formula; space group; system; functional; remark; WF [eV]; measured
(0001) Rh2Sc3 surface; P-3m1; film 16.6 angstroms in thickness; HSE06; -; 2.9; -
(0001) InPt3 surface; P63/mmc; film 6.9 angstroms in thickness; r²SCAN+rVV10; -; 5.2; -
(001) Al2AuCa surface; Cmcm; film 7.0 angstroms in thickness; PBEsol; -; 3.9; -
AgKF5; -; (100) film, slab thickness of about 13 Å, indexed in the ordered cell, F atoms nearest the surface replaced with Cl; HISS; -; 9.0; -
GaSb; I-4m2; (100) surface, 13.6 Å film; r2SCAN; -; 4.4; GaSb (F-43m): work function = 4 eV (single crystal, (100) face, p-type)
(10-10) InRuLa surface; P-62m; film 6.4 angstroms in thickness; HISS; -; 2.8; -
(100) AlInMg surface; P4/nmm; film 7.7 angstroms in thickness; HSE06; -; 3.8; -
(010) BiSc5 surface; Cmmm; film 13.9 angstroms in thickness; r²SCAN+SOC; -; 3.6; -
Sr2Au3Ag; Cm; (010) surface, 7.1 Å film; PBEsol; -; 3.5; -
(100) AlCo2 surface; Cmmm; film 8.0 angstroms in thickness; PBEsol; -; 5.0; -
(010) Fe2Ca2Ge2N surface; C2/m; film 5.9 angstroms in thickness; HSE06; -; 3.9; -
(100) GaAgMg2Ba surface; I4mm; film 4.7 angstroms in thickness; optB88-vdW; -; 2.9; -
YSc2S3; P-3m1; (10-10) surface, 9.6 Å film; LDA; -; 3.8; -
FrRhF6; R-3; (11-20) surface, 12.0 Å film; PBEsol; -; 7.3; -
(010) InTi4 surface; Immm; film 5.8 angstroms in thickness; r2SCAN; -; 3.7; -
TaHfS3Se; Pm; sheet, 3-layer-thick film; HSEsol; doubtful; 5.2; -
(10-10) Pt2RhMg3 surface; P-3m1; film 7.6 angstroms in thickness; PBEsol; -; 4.0; -
(100) VMgGe surface; P4/nmm; film 3.8 angstroms in thickness; AM05; -; 3.5; -
InSbTe4; C2/m; (100) surface, 11.1 Å film; PBEsol; -; 5.0; -
MoNi2; P6/mmm; (10-11) surface, 10.2 Å film; r²SCAN+rVV10; -; 4.9; -
ZrSnS4; -; Ga substituting for Sn in a sheet, 1 in 6; PBEsol; doubtful; 6.7; -
(100) GaNiZr4 surface; I422; film 6.7 angstroms in thickness; OFR2; -; 3.2; -
(100) AlMn surface; Pmma; film 8.5 angstroms in thickness; PBEsol; -; 4.7; -
(100) InZnZr2 surface; I4/mmm; film 10.8 angstroms in thickness; r2SCAN; -; 3.9; -